1. PdPtS4 (Fdd2): r²SCAN (remark: doubtful: the cell and its end members may not have kept one structure) PtS2–PdS2 mixing energy (Pnnm endmembers as reference) 28.11 meV per atom
2. TaWN (P4/nmm): r²SCAN length of lattice vector a 3.086 angstrom, c-axis lattice parameter 7.863 angstrom, density 16.80 g cm⁻³, mean nearest-neighbour (NN) spacing 2.199 angstrom, mean nearest-neighbour distance of W 2.195 angstrom